Simulation summary

Al4Cu2HfSc (Amm2) / r2SCAN meta-GGA / interband imaginary permittivity ε″ at 0.5 eV 47 / interband imaginary permittivity ε″ at 0.75 eV 37 / interband imaginary permittivity ε″ at 1 eV 33 / interband imaginary permittivity ε″ at 1.25 eV 28 / interband imaginary permittivity ε″ at 1.5 eV 28 / interband imaginary permittivity ε″ at 2 eV 21
Al9Pt2Mg (I41/amd) / r2SCAN meta-GGA / interband imaginary permittivity ε″ at 3 eV 16 / interband imaginary permittivity ε″ at 5 eV 5.7
RhMgCa (P-62m) / r2SCAN meta-GGA / interband imaginary permittivity ε″ at 3 eV 9.2 / interband imaginary permittivity ε″ at 5 eV 3.2
AmCuCs2Cl6 (Fm-3m) / r2SCAN+rVV10 / interband imaginary permittivity ε″ at 3 eV 0.07 / interband imaginary permittivity ε″ at 5 eV 0.70
Ir3MgB (P-62m) / r2SCAN meta-GGA / interband imaginary permittivity ε″ at 3 eV 16 / interband imaginary permittivity ε″ at 5 eV 7.4
CaSrSb4 (Pm) / r2SCAN+rVV10 / interband imaginary permittivity ε″ at 0.5 eV 14 / interband imaginary permittivity ε″ at 0.75 eV 13 / interband imaginary permittivity ε″ at 1 eV 16 / interband imaginary permittivity ε″ at 1.25 eV 22 / interband imaginary permittivity ε″ at 1.5 eV 22 / interband imaginary permittivity ε″ at 2 eV 22
GaPd2Y (Pnma) / r2SCAN meta-GGA / interband imaginary permittivity ε″ at 3 eV 12 / interband imaginary permittivity ε″ at 5 eV 5.9
BaAg2BiSb (P4/nmm) / r2SCAN+rVV10 / interband imaginary permittivity ε″ at 0.5 eV 19 / interband imaginary permittivity ε″ at 0.75 eV 21 / interband imaginary permittivity ε″ at 1 eV 11 / interband imaginary permittivity ε″ at 1.25 eV 7.0 / interband imaginary permittivity ε″ at 1.5 eV 5.4 / interband imaginary permittivity ε″ at 2 eV 11
SrCa2SiO (P4/mmm) / r2SCAN meta-GGA / interband imaginary permittivity ε″ at 3 eV 10 / interband imaginary permittivity ε″ at 5 eV 4.5
TaPt9Cu2 (P4/mmm) / r2SCAN meta-GGA / interband imaginary permittivity ε″ at 0.5 eV 92 / interband imaginary permittivity ε″ at 0.75 eV 69 / interband imaginary permittivity ε″ at 1 eV 49 / interband imaginary permittivity ε″ at 1.25 eV 39 / interband imaginary permittivity ε″ at 1.5 eV 32 / interband imaginary permittivity ε″ at 2 eV 37
Zn2Zr2Mg (P4/mbm) / r2SCAN meta-GGA / interband imaginary permittivity ε″ at 0.5 eV 46 / interband imaginary permittivity ε″ at 0.75 eV 38 / interband imaginary permittivity ε″ at 1 eV 35 / interband imaginary permittivity ε″ at 1.25 eV 31 / interband imaginary permittivity ε″ at 1.5 eV 30 / interband imaginary permittivity ε″ at 2 eV 20
SnAl4Ag3Sr2 (P-4m2) / r2SCAN meta-GGA / interband imaginary permittivity ε″ at 3 eV 12 / interband imaginary permittivity ε″ at 5 eV 4.6
HfSc2YN4 (P2/m) / r2SCAN meta-GGA / interband imaginary permittivity ε″ at 3 eV 3.2 / interband imaginary permittivity ε″ at 5 eV 5.2
Ga2PdBa2 (C2/m) / r2SCAN meta-GGA / interband imaginary permittivity ε″ at 3 eV 8.5 / interband imaginary permittivity ε″ at 5 eV 3.4
Pd2Sr2Ge (Fdd2) / r2SCAN meta-GGA / interband imaginary permittivity ε″ at 0.5 eV 47 / interband imaginary permittivity ε″ at 0.75 eV 32 / interband imaginary permittivity ε″ at 1 eV 39 / interband imaginary permittivity ε″ at 1.25 eV 32 / interband imaginary permittivity ε″ at 1.5 eV 25 / interband imaginary permittivity ε″ at 2 eV 14
Cu11NiLa (C2/m) / r2SCAN meta-GGA / interband imaginary permittivity ε″ at 0.5 eV 113 / interband imaginary permittivity ε″ at 0.75 eV 70 / interband imaginary permittivity ε″ at 1 eV 45 / interband imaginary permittivity ε″ at 1.25 eV 36 / interband imaginary permittivity ε″ at 1.5 eV 28 / interband imaginary permittivity ε″ at 2 eV 17
Ni3MgLa2Ge4 (P-4m2) / r2SCAN meta-GGA / interband imaginary permittivity ε″ at 3 eV 13 / interband imaginary permittivity ε″ at 5 eV 9.8
Zn2LaP2 (P-3m1) / r2SCAN meta-GGA / interband imaginary permittivity ε″ at 3 eV 14 / interband imaginary permittivity ε″ at 5 eV 14
Ti4Ni5Cu (P4/mmm) / r2SCAN meta-GGA / interband imaginary permittivity ε″ at 3 eV 22 / interband imaginary permittivity ε″ at 5 eV 9.2
GaPtMgCa (Amm2) / r2SCAN meta-GGA / interband imaginary permittivity ε″ at 3 eV 13 / interband imaginary permittivity ε″ at 5 eV 3.7
Ga2Nb4C (Fd-3m) / r2SCAN meta-GGA / interband imaginary permittivity ε″ at 3 eV 18 / interband imaginary permittivity ε″ at 5 eV 12
Al2TbSi2 (P-3m1) / r2SCAN meta-GGA / interband imaginary permittivity ε″ at 3 eV 18 / interband imaginary permittivity ε″ at 5 eV 12
ditantalum boride (I4/mcm) / r2SCAN meta-GGA / interband imaginary permittivity ε″ at 3 eV 18 / interband imaginary permittivity ε″ at 5 eV 10
W2Rh2Pt (C2/c) / r2SCAN meta-GGA / interband imaginary permittivity ε″ at 3 eV 28 / interband imaginary permittivity ε″ at 5 eV 12
Ca2CuAuAs2 (P-6m2) / r2SCAN meta-GGA / interband imaginary permittivity ε″ at 3 eV 16 / interband imaginary permittivity ε″ at 5 eV 6.7
Rh2CeB2C (I4/mmm) / r2SCAN meta-GGA / interband imaginary permittivity ε″ at 3 eV 14 / interband imaginary permittivity ε″ at 5 eV 6.7
ThTe2Cl2 (C2/m) / r2SCAN+rVV10 / interband imaginary permittivity ε″ at 0.5 eV 0.06 / interband imaginary permittivity ε″ at 0.75 eV 0.09 / interband imaginary permittivity ε″ at 1 eV 6.6 / interband imaginary permittivity ε″ at 1.25 eV 15 / interband imaginary permittivity ε″ at 1.5 eV 6.0 / interband imaginary permittivity ε″ at 2 eV 3.2
Al2Zr2Mg (P4/mbm) / r2SCAN meta-GGA / interband imaginary permittivity ε″ at 3 eV 9.7 / interband imaginary permittivity ε″ at 5 eV 11
Pt2PdLa (R-3m) / r2SCAN meta-GGA / interband imaginary permittivity ε″ at 3 eV 16 / interband imaginary permittivity ε″ at 5 eV 8.2
AlYLaGe (Amm2) / r2SCAN meta-GGA / interband imaginary permittivity ε″ at 0.5 eV 26 / interband imaginary permittivity ε″ at 0.75 eV 19 / interband imaginary permittivity ε″ at 1 eV 19 / interband imaginary permittivity ε″ at 1.25 eV 17 / interband imaginary permittivity ε″ at 1.5 eV 14 / interband imaginary permittivity ε″ at 2 eV 15
Pd2NiCr (P4/mmm) / r2SCAN meta-GGA / interband imaginary permittivity ε″ at 3 eV 12 / interband imaginary permittivity ε″ at 5 eV 6.7
Pt4Co5 (I4/mmm) / r2SCAN meta-GGA / interband imaginary permittivity ε″ at 0.5 eV 130 / interband imaginary permittivity ε″ at 0.75 eV 65 / interband imaginary permittivity ε″ at 1 eV 53 / interband imaginary permittivity ε″ at 1.25 eV 45 / interband imaginary permittivity ε″ at 1.5 eV 35 / interband imaginary permittivity ε″ at 2 eV 26